First-principles data

gadolinium-doped Al<sub>0.83</sub>Sc<sub>0.17</sub>N, hexagonal BN-like polymorph with planarity enforced, 2.08% cation-site doping, stress-free, one quasi-random Al39Sc8GdN48 cell; DFT (r2SCAN) (remark: not checked against measurements); E − E<sub>wz</sub> 163.4 meV per formula unit
V_O defect in amorphous InGaZnO<sub>4</sub> generated with a cooling rate of 3 K/ps, 168-atom sample no. 5; DFT (r2SCAN) (remark: a learned potential made the glass; not checked against measurements; the RPA puts such levels lower in energy; the neutral vacancy may ionise in a larger cell); defect level +2/0 below E<sub>C</sub> (positive = below the CBM), with each charge state at its minimum-energy site -0.41 eV
free-standing rutile (P42/mnm) TiO<sub>2</sub>(110) slab with 4 cation layers, 2×1 cell, with 1 × (O replaced by 2 F) on each face per 38 Å² cell; one-shot HSE06 on r2SCAN+rVV10 orbitals and geometries (remark: not checked against measurements; these methods wrongly put other TiO2 phases below rutile); energy relative to the bulk rutile (P42/mnm) phase and free HF and H2O at 0 K -27.1 meV per cation
perovskite BaTiO<sub>3</sub> with 6 Ti replaced by Sn in a supercell of 8 formula units, one quasi-random cell, stress-free, space group P4mm; DFT (LDA) (remark: not checked against measurements); theoretical E<sub>gap</sub> 2.17 eV
zinc blende boron monophosphide in F-43m, Ti<sub>i</sub> center; DFT (r2SCAN) (remark: this charge state isn't settled); QTAIM charge of the Ti atom with the defect in the +1 charge state 1.18 e; QTAIM charge of the Ti atom with the defect in the 0 charge state 1.11 e
a-SiO<sub>2</sub> with a surface OH coverage of 4.1 per nm², reaction O-H* + HfCp(OMe)3 → O-Hf(C5H5)(OMe)2* + MeOH (HfCp(OMe)3 = (cyclopentadienyl)trimethoxohafnium) at a full inhibitor layer of bis(dimethylamino)dimethylsilane (bound by SiMe2(NMe2)2 + H* → SiC4H12N* + C2H7N; 2.1 per nm²), less one molecule per cell,, 1.45 nm² cell, gas at 10 Pa; transition-state theory on ωB97M-V//r2SCAN+rVV10 (remark: not checked against measurements; one patch of a glass that a learned potential made; the reference layer relaxed to a lower form; the slab has a lower form; with estimated vibrations); log10(net TOF / s⁻¹) at 150 °C, without competing reactions 3.2; log10(net TOF / s⁻¹) at 250 °C, without competing reactions 1.6; log10(net TOF / s⁻¹) at 350 °C, without competing reactions 0.5
the aqueous half-reaction [Pt(OH)5(H2O)]⁻ + 2 H⁺ + 2 e⁻ ⇌ [Pt(OH)3(H2O)]⁻ + 2 H2O; r2SCAN-D4/SMD//B3LYP-D4 with no outer waters (remark: the same calculation in ωB97M-V/SMD missed its lab check; the method's mean absolute error on like measurements is 0.26 V); standard reduction potential E° versus the standard hydrogen electrode 0.64 V
gas-phase reaction GaF3 + H2S → GaF2(SH) + HF; transition-state theory on r2SCAN-D4//PBE0-D3(BJ) (remark: not checked against measurements; the saddle lies below the separated products; the reactants first form a complex; the barrier from the reactants' complex may be much higher); log10 of the effective first-order rate constant in s⁻¹ for 100 Pa of coreactant at 400 °C 6.6
β-trisilicon tetranitride, Cr<sub>Si</sub> center, neutral, 2 unpaired electrons; DFT (r2SCAN); on-site force constant of Cr along the softest direction 25.3 eV/Å²; intermediate principal on-site spring constant k<sub>mid</sub> of chromium 31.8 eV/Å²; maximum principal value of the onsite force-constant tensor Φ<sub>ii</sub> of the chromium atom 33.9 eV/Å²
Mo(110)-(2×1) with 0.5 ML of O in threefold hollow sites, surface O atom (bonded to 3 Mo, and to Ta of the adsorbate; 0.3 Å above the adsorbate-free surface's top heavy atom) beside intact adsorbed TaCl5, coverage 0.89 per nm²; RPBE ΔSCF on r2SCAN+rVV10 geometries (remark: its lab check passed, but had no case like this; at best metastable, as a reacted form is lower); E<sub>B</sub>(O 1s) (E<sub>F</sub> = 0, calibrated to one experimental line) 531.31 eV
amorphous SiO_x (x = 1.75) in a supercell of composition Si<sub>40</sub>O<sub>70</sub>, one H2O molecule; transition-state theory on r2SCAN+rVV10 (remark: not checked against measurements; the glass is a bond-switching model; uncertain by an order of magnitude or more; a real film may be far more permeable); dilute-gas permeability at 200 °C (log10 of the value in mol/(m s Pa), median of 5 cells) -19.2; dilute-gas permeability at 400 °C (log10 of the value in mol/(m s Pa), median of 5 cells) -18.0; dilute-gas permeability at 900 °C (log10 of the value in mol/(m s Pa), median of 5 cells) -16.7
dissociative electron attachment to gas-phase TaHF<sub>2</sub> yielding TaF<sub>2</sub>⁻ + H; PBE0-D3(BJ)//ωB97X-D3(BJ) (remark: not checked against measurements; a ground state's spin is unsure); thermochemical threshold E<sub>th</sub>(0 K) 1.85 eV
a-InGaZnO (In:Ga:Zn = 1:3:6), In atom (neighbours O at 2.07, 2.13, 2.14, 2.16 and 2.18 Å; nearest metal Ga at 3.06 Å; 4.21 Å from the defect) at an O vacancy (charge +1; the missing O was bonded to 1 Ga and 3 Zn; nearest metals Zn at 1.8 Å, Zn at 2.1 Å, Zn at 2.3 Å, Ga at 2.7 Å and Zn at 2.9 Å); DFT (r2SCAN) (remark: not checked against measurements; a learned potential made the glass; this method's Ga and In couplings were 30 to 70% too small in two measured radicals; the isotropic part lacks core polarization; this form is never the stable one in HSE06); isotropic hyperfine parameter a for In-115 36.2 MHz; ¹¹⁵In A-tensor principal value (smallest by absolute value) 35.3 MHz; ¹¹⁵In HFCC (intermediate-magnitude principal component) 35.8 MHz; largest-magnitude principal value of the ¹¹⁵In hyperfine tensor 37.4 MHz
hydroxylated α-Al<sub>2</sub>O<sub>3</sub>(0001) (15.3 bridging OH per nm²) with adsorbed CF<sub>3</sub>I, coverage 0.73 per nm², intact; r2SCAN+rVV10 (remark: not checked against measurements); adsorbate binding energy E<sub>b</sub> (more negative = stronger binding) -0.56 eV
Ti(CH3CH(CH3)O)3(CH3C(CH3)O) adsorbed on Si-terminated C54-TiSi2(111); optB88-vdW//rev-vdW-DF2 (remark: the same calculation in rev-vdW-DF2 missed its lab check); ΔE<sub>f</sub> [Ti(s), CH<sub>4</sub>(g), H<sub>2</sub>O(g), H<sub>2</sub>(g) reference] 2.58 eV
aqueous oxidation of the Si-C bond of Si(OH)3-CH2SiH3 (a cluster model of SiC or SiCO) by H2O2, 3 further explicit waters, etchant at 1 mol/L, multistep oxidation; LC-ωPBE-D3(BJ)/SMD//B3LYP-D4 (remark: this method missed its lab check; in ωB97M-V/SMD it lies below a neighboring minimum, so is no barrier from that side); free energy of activation from the separated reactants to the first transition state at 25 °C (Si–O bond formation with 2 hydrogen transfers) 94.2 kJ mol⁻¹
the a fault with a vector of about [0.57 -0.57 0.57], which began as the antiphase boundary on (1 2 1) with displacement vector 1/2[1 -1 1] in CsCl-type ScAl; DFT (r2SCAN) (remark: it slid to another displacement vector as it relaxed); circumradius of the largest empty Delaunay sphere through the nuclei 2.03 angstrom
a free-standing (001) film of 6 cation layers cut from tetragonal (P42/nmc) HfO2, indexed on a 3.6 × 3.6 × 5.2 Å cell, with 1 H2O taken up on each face per 25 Å² cell; r2SCAN+rVV10 (remark: not checked against measurements); energy of the parent bulk crystal relative to the bulk monoclinic (P21/c) phase 127.8 meV per cation
the reaction HI* + O* → OH* + I* on Al/Co-terminated CoAl(110); harmonic transition-state theory on RPBE//rev-vdW-DF2 (remark: no saddle was found on the path); log10(k<sub>f</sub>/s⁻¹) at 200 °C, per site at unit coverages 11.8; log10(k<sub>f</sub>/s⁻¹) at 300 °C, per site at unit coverages 12.2; log10(k<sub>f</sub>/s⁻¹) at 400 °C, per site at unit coverages 12.4; log₁₀(k_−1/s⁻¹), reverse step, per site with θ = 1 for each reacting adsorbate, T = 300 °C 0.4
product-side complex along the gas-phase abstraction path from WF<sub>6</sub> + SiCl<sub>3</sub> to WF<sub>5</sub> + SiCl<sub>3</sub>F, doublet; ωB97M-V//ωB97X-D3(BJ) (remark: not checked against measurements; strong spin-orbit coupling is left out); relative enthalpy at 298 K (vs. separated reactants) -197.4 kJ mol⁻¹
SiHF* → SiH* + F* on Co/Si-terminated CoSi(100); harmonic transition-state theory on optB88-vdW//rev-vdW-DF2 (remark: the same calculation in rev-vdW-DF2 missed its lab check on barriers); lg(k<sub>fwd</sub>/s⁻¹) at 200 °C 7.2; lg(k<sub>fwd</sub>/s⁻¹) at 300 °C 8.2; lg(k<sub>fwd</sub>/s⁻¹) at 400 °C 8.9; log₁₀(k_−1/s⁻¹), reverse step, per site with θ = 1 for each reacting adsorbate, T = 300 °C 9.8
SiO<sub>2</sub> layer on the 4H-SiC(11-20) surface, O vacancy (charge +1; spin moment 1 μB; 0.6 Å into the amorphous SiO2 from the interface; nearest its centre are C at 1.7 Å, Si at 2.2 Å and O at 2.3 Å) in a stack; PBEsol on HSE06 geometries (remark: atoms' shifts narrowly missed their lab check; one small model of the interface); initial-state contribution to the defect-induced C 1s binding-energy shift of an atom 1.7 Å from the defect's center -0.69 eV; initial-state contribution to the defect-induced Si 2p binding-energy shift of an atom 2.2 Å from the defect's center 0.58 eV; initial-state contribution to the defect-induced O 1s binding-energy shift of an atom 2.3 Å from the defect's center 0.91 eV; mean initial-state O 1s core-level shift (CLS) in binding energy due to the defect for 2 atoms at 2.5 Å from its centre 0.54 eV; initial-state contribution to the defect-induced Si 2p binding-energy shift of an atom 2.7 Å from the defect's center 1.26 eV; initial-state contribution to the defect-induced Si 2p binding-energy shift of an atom 2.8 Å from the defect's center 0.34 eV
beryllium–zinc neutral-atom pair in isolation, lowest electronic state found, relative to the separate atoms; scalar-relativistic MP2 (remark: not checked against measurements); interaction potential at an internuclear distance of 0.8 Å 55.93 eV; interaction potential at an internuclear distance of 0.9 Å 36.33 eV; interaction potential at an internuclear distance of 1 Å 24.79 eV; interaction potential at an internuclear distance of 1.1 Å 17.40 eV; interaction potential at an internuclear distance of 1.2 Å 12.36 eV; interaction potential at an internuclear distance of 1.3 Å 8.852 eV
titanium mononitride in Fm-3m, Fe<sub>i</sub> center; DFT (r2SCAN); Fe Bader charge 0.40 e; atomic magnetic moment of iron 0.0 μ_B; relaxation volume 15.6 Å3; minimum Fe-N distance 1.92 angstrom; minimum Fe-Ti distance 2.13 angstrom